LDA run on m-phase Hf0.5Zr0.5O2 (P21/c) containing gallium at 12.5% and niobium at 12.5% of all cations, stress-free, one quasi-random Hf12Zr12Ga4Nb4O64 cell (remark: not checked against measurements) finished: shortest pseudocubic lattice parameter = 5.021 angstrom, intermediate pseudocubic lattice constant = 5.079 angstrom, length of the longest pseudocubic cell edge = 5.230 angstrom
PBEsol run on antipolar Pbca phase of ZrO2 with Ga substituted on 6.25% of the cation sites and 1.56% of the O sites vacant for charge compensation, stress-free, one quasi-random Zr30Ga2O63 cell (remark: not checked against measurements) finished: shortest pseudocubic lattice parameter = 5.014 angstrom, intermediate pseudocubic lattice constant = 5.072 angstrom, length of the longest pseudocubic cell edge = 5.228 angstrom
r2SCAN+rVV10 run on tetragonal P42/nmc HfO2 with Sc and Ta substituting 3.12% and 3.12% of the cations, respectively, stress-free, one quasi-random Hf30ScTaO64 cell (remark: not checked against measurements) finished: shortest pseudocubic lattice parameter = 5.045 angstrom, intermediate pseudocubic lattice constant = 5.047 angstrom, length of the longest pseudocubic cell edge = 5.176 angstrom
r2SCAN run on ZrO2 in the monoclinic P21/c phase with cation-site fractions of 6.25% Gd and 3.12% Ge and a compensating O-site vacancy fraction of 1.56%, stress-free, one quasi-random Zr29Gd2GeO63 cell (remark: not checked against measurements) finished: shortest pseudocubic lattice parameter = 5.188 angstrom, intermediate pseudocubic lattice constant = 5.233 angstrom, length of the longest pseudocubic cell edge = 5.354 angstrom
LDA run on Ge-doped antipolar orthorhombic Pbca Hf0.5Zr0.5O2 with 9.38% of the cation sites occupied by Ge, stress-free, one quasi-random Zr15Hf14Ge3O64 cell (remark: not checked against measurements) finished: shortest pseudocubic lattice parameter = 4.947 angstrom, intermediate pseudocubic lattice constant = 5.006 angstrom, length of the longest pseudocubic cell edge = 5.163 angstrom
PBEsol run on t-HfO2 (P42/nmc), clamped to the polar phase's (101) plane at -1% biaxial strain, in its own lowest orientation (remark: not checked against measurements) finished: shortest pseudocubic lattice parameter = 4.968 angstrom, intermediate pseudocubic lattice constant = 5.062 angstrom, length of the longest pseudocubic cell edge = 5.179 angstrom
LDA run on P42/nmc-phase ZrO2 whose cation sites are 3.12% Ba and whose O sites are 1.56% vacant, the vacancies compensating the dopant, stress-free, one quasi-random Zr31BaO63 cell (remark: not checked against measurements) finished: shortest pseudocubic lattice parameter = 5.056 angstrom, intermediate pseudocubic lattice constant = 5.056 angstrom, length of the longest pseudocubic cell edge = 5.128 angstrom
LDA run on P42/nmc-phase HfO2 whose cation sites are 12.5% Sc and whose O sites are 3.12% vacant, the vacancies compensating the dopant, clamped to the polar phase's (111) plane at 0% biaxial strain, in its own lowest orientation, one quasi-random Hf28Sc4O62 cell (remark: not checked against measurements; the tetragonal cell is distorted, and is tetragonal only on average) finished: shortest pseudocubic lattice parameter = 5.018 angstrom, intermediate pseudocubic lattice constant = 5.020 angstrom, length of the longest pseudocubic cell edge = 5.085 angstrom
r2SCAN+rVV10 run on m-phase ZrO2 (P21/c) containing strontium at 3.12% and tantalum at 6.25% of all cations, stress-free, one quasi-random Zr29Ta2SrO64 cell (remark: not checked against measurements) finished: shortest pseudocubic lattice parameter = 5.131 angstrom, intermediate pseudocubic lattice constant = 5.238 angstrom, length of the longest pseudocubic cell edge = 5.284 angstrom
r2SCAN+rVV10 run on tetragonal ZrO2:Te (P42/nmc, Te at 12.5% of cations), stress-free, one quasi-random Zr28Te4O64 cell (remark: not checked against measurements) finished: shortest pseudocubic lattice parameter = 5.129 angstrom, intermediate pseudocubic lattice constant = 5.139 angstrom, length of the longest pseudocubic cell edge = 5.258 angstrom
LDA run on P42/nmc-phase ZrO2 whose cation sites are 3.12% Mg and whose O sites are 1.56% vacant, the vacancies compensating the dopant, clamped to the polar phase's (111) plane at 0% biaxial strain, in its own lowest orientation, one quasi-random Zr31MgO63 cell (remark: not checked against measurements) finished: shortest pseudocubic lattice parameter = 5.034 angstrom, intermediate pseudocubic lattice constant = 5.035 angstrom, length of the longest pseudocubic cell edge = 5.116 angstrom
r2SCAN run on tetragonal P42/nmc ZrO2 with Sc and Nb substituting 12.5% and 12.5% of the cations, respectively, stress-free, one quasi-random Zr24Sc4Nb4O64 cell (remark: not checked against measurements) finished: shortest pseudocubic lattice parameter = 5.073 angstrom, intermediate pseudocubic lattice constant = 5.083 angstrom, length of the longest pseudocubic cell edge = 5.222 angstrom
HSE06 run on tetragonal P42/nmc Hf0.5Zr0.5O2 with La and P substituting 6.25% and 6.25% of the cations, respectively, stress-free, one quasi-random Hf14Zr14La2P2O64 cell (remark: not checked against measurements; the tetragonal cell is distorted, and is tetragonal only on average) finished: shortest pseudocubic lattice parameter = 5.108 angstrom, intermediate pseudocubic lattice constant = 5.133 angstrom, length of the longest pseudocubic cell edge = 5.218 angstrom
r2SCAN run on Ga,Nb co-doped antipolar orthorhombic Pbca ZrO2 with 3.12% Ga and 3.12% Nb on the cation sites, stress-free, one quasi-random Zr30GaNbO64 cell (remark: not checked against measurements) finished: shortest pseudocubic lattice parameter = 5.035 angstrom, intermediate pseudocubic lattice constant = 5.087 angstrom, length of the longest pseudocubic cell edge = 5.253 angstrom
r2SCAN run on ZrO2 in the polar orthorhombic Pca2_1 phase, clamped to the polar phase's (111) plane at -1% biaxial strain, in its own lowest orientation (remark: not checked against measurements) finished: shortest pseudocubic lattice parameter = 5.060 angstrom, intermediate pseudocubic lattice constant = 5.074 angstrom, length of the longest pseudocubic cell edge = 5.262 angstrom
LDA run on ZrO2 in the monoclinic P21/c phase with cation-site fractions of 3.12% La and 3.12% Al and a compensating O-site vacancy fraction of 1.56%, stress-free, one quasi-random Zr30LaAlO63 cell (remark: not checked against measurements) finished: shortest pseudocubic lattice parameter = 5.090 angstrom, intermediate pseudocubic lattice constant = 5.167 angstrom, length of the longest pseudocubic cell edge = 5.255 angstrom
r2SCAN run on antipolar orthorhombic (Pbca) HfO2 with Ga on 12.5% of the cation sites and Nb on 12.5% of the cation sites, stress-free, one quasi-random Hf24Ga4Nb4O64 cell (remark: not checked against measurements) finished: shortest pseudocubic lattice parameter = 4.960 angstrom, intermediate pseudocubic lattice constant = 5.028 angstrom, length of the longest pseudocubic cell edge = 5.180 angstrom
r2SCAN run on Ce-doped antipolar orthorhombic Pbca Hf0.5Zr0.5O2 with 6.25% of the cation sites occupied by Ce, clamped to the polar phase's (111) plane at +2% biaxial strain, in its own lowest orientation, one quasi-random Hf15Zr15Ce2O64 cell (remark: not checked against measurements) finished: shortest pseudocubic lattice parameter = 5.111 angstrom, intermediate pseudocubic lattice constant = 5.141 angstrom, length of the longest pseudocubic cell edge = 5.312 angstrom
r2SCAN+rVV10 run on antipolar orthorhombic (Pbca) Hf0.5Zr0.5O2 with Y on 3.12% of the cation sites, Sc on 3.12% of the cation sites and compensating vacancies on 1.56% of the O sites, stress-free, one quasi-random Hf15Zr15YScO63 cell (remark: not checked against measurements) finished: shortest pseudocubic lattice parameter = 5.023 angstrom, intermediate pseudocubic lattice constant = 5.086 angstrom, length of the longest pseudocubic cell edge = 5.242 angstrom
r2SCAN+rVV10 run on Pbcn-phase HfO2 supercell with substitutional doping of 6.25 Y per 100 cations and 3.12 F per 100 anions, stress-free, one quasi-random Hf30Y2O62F2 cell (remark: not checked against measurements) finished: shortest pseudocubic lattice parameter = 4.934 angstrom, intermediate pseudocubic lattice constant = 5.218 angstrom, length of the longest pseudocubic cell edge = 5.706 angstrom
r2SCAN+rVV10 run on monoclinic (P21/c) HfO2 with Er on 6.25% of the cation sites and compensating vacancies on 1.56% of the O sites, clamped to the polar phase's (001) plane at 0% biaxial strain, in its own lowest orientation, one quasi-random Hf30Er2O63 cell (remark: not checked against measurements) finished: shortest pseudocubic lattice parameter = 5.032 angstrom, intermediate pseudocubic lattice constant = 5.244 angstrom, length of the longest pseudocubic cell edge = 5.275 angstrom
PBEsol run on monoclinic (P21/c) Hf0.5Zr0.5O2 with Al on 9.38% of the cation sites and P on 9.38% of the cation sites, stress-free, one quasi-random Hf13Zr13Al3P3O64 cell (remark: not checked against measurements) finished: shortest pseudocubic lattice parameter = 5.052 angstrom, intermediate pseudocubic lattice constant = 5.143 angstrom, length of the longest pseudocubic cell edge = 5.325 angstrom
PBEsol run on tetragonal HfO2:Zr (P42/nmc, Zr at 75% of cations), stress-free, one quasi-random Zr24Hf8O64 cell finished: shortest pseudocubic lattice parameter = 5.063 angstrom, intermediate pseudocubic lattice constant = 5.063 angstrom, length of the longest pseudocubic cell edge = 5.176 angstrom
PBEsol run on monoclinic (P21/c) HfO2 with La on 12.5% of the cation sites and Ta on 12.5% of the cation sites, stress-free, one quasi-random Hf24La4Ta4O64 cell (remark: not checked against measurements) finished: shortest pseudocubic lattice parameter = 5.154 angstrom, intermediate pseudocubic lattice constant = 5.247 angstrom, length of the longest pseudocubic cell edge = 5.304 angstrom
PBEsol run on tetragonal (P42/nmc) ZrO2 with Y on 6.25% of the cation sites, Gd on 6.25% of the cation sites and compensating vacancies on 3.12% of the O sites, stress-free, one quasi-random Zr28Y2Gd2O62 cell (remark: not checked against measurements) finished: shortest pseudocubic lattice parameter = 5.119 angstrom, intermediate pseudocubic lattice constant = 5.123 angstrom, length of the longest pseudocubic cell edge = 5.142 angstrom
PBEsol run on Ti-doped antipolar orthorhombic Pbca Hf0.5Zr0.5O2 with 6.25% of the cation sites occupied by Ti, clamped to the polar phase's (111) plane at -3% biaxial strain, in its own lowest orientation, one quasi-random Hf15Zr15Ti2O64 cell (remark: not checked against measurements) finished: shortest pseudocubic lattice parameter = 4.949 angstrom, intermediate pseudocubic lattice constant = 4.987 angstrom, length of the longest pseudocubic cell edge = 5.162 angstrom
PBEsol run on antipolar Pbca phase of HfO2 with Sb substituted on 18.8% of the cation sites and 4.69% of the O sites vacant for charge compensation, stress-free, one quasi-random Hf26Sb6O61 cell (remark: not checked against measurements; a more distorted form of the stress-free antipolar phase is lower) finished: shortest pseudocubic lattice parameter = 5.034 angstrom, intermediate pseudocubic lattice constant = 5.119 angstrom, length of the longest pseudocubic cell edge = 5.269 angstrom
PBEsol run on Pbca-phase ZrO2:Mo (Mo on 12.5% of cation sites) with compensating cation vacancies on 6.25% of cation sites, stress-free, one quasi-random Zr26Mo4O64 cell (remark: not checked against measurements) finished: shortest pseudocubic lattice parameter = 4.973 angstrom, intermediate pseudocubic lattice constant = 5.062 angstrom, length of the longest pseudocubic cell edge = 5.229 angstrom
r2SCAN+rVV10 run on monoclinic (P21/c) HfO2 with Ge on 25% of the cation sites, stress-free, one quasi-random Hf24Ge8O64 cell (remark: not checked against measurements; the monoclinic phase is strongly distorted) finished: shortest pseudocubic lattice parameter = 4.973 angstrom, intermediate pseudocubic lattice constant = 5.011 angstrom, length of the longest pseudocubic cell edge = 5.343 angstrom
r2SCAN+rVV10 run on monoclinic (P21/c) HfO2 with Y on 12.5% of the cation sites, Si on 6.25% of the cation sites and compensating vacancies on 3.12% of the O sites, stress-free, one quasi-random Hf26Y4Si2O62 cell (remark: not checked against measurements) finished: shortest pseudocubic lattice parameter = 5.186 angstrom, intermediate pseudocubic lattice constant = 5.188 angstrom, length of the longest pseudocubic cell edge = 5.268 angstrom
LDA run on antipolar orthorhombic (Pbca) ZrO2 with Y on 6.25% of the cation sites and compensating vacancies on 1.56% of the O sites, with the dopants filling adjacent cation planes in turn, normal to the polar phase's b axis, stress-free, Zr30Y2O63 cell finished: shortest pseudocubic lattice parameter = 5.003 angstrom, intermediate pseudocubic lattice constant = 5.056 angstrom, length of the longest pseudocubic cell edge = 5.221 angstrom
HSE06 run on 12.5 cat.% Y-doped monoclinic (P21/c) HfO2 with charge-compensating vacancies on 3.12% of the oxygen sites and the dopants filling consecutive cation planes perpendicular to the c axis of the polar phase, stress-free, Hf28Y4O62 cell (remark: not checked against measurements) finished: shortest pseudocubic lattice parameter = 5.163 angstrom, intermediate pseudocubic lattice constant = 5.192 angstrom, length of the longest pseudocubic cell edge = 5.324 angstrom